Simulation summary

formula; case; functional; remark; result
the reaction Mo(PF)F2* → MoF2* + PF* on Mo(110); -; rev-vdW-DF2; this method puts whole depositions too far uphill; reaction energy (each species adsorbed separately) -0.41 eV
pristine Ru(0001); "reaction HfCp(NMe2)3 → C11H22HfN3* + H* (by C-H scission; HfCp(NMe2)3 = (cyclopentadienyl)tris(dimethylamido)hafnium), simulation cell cross-section 1.01 nm²"; RPBE//r2SCAN+rVV10; not checked against measurements; reaction energy (from the separated reactants to the adsorbed products) 0.64 eV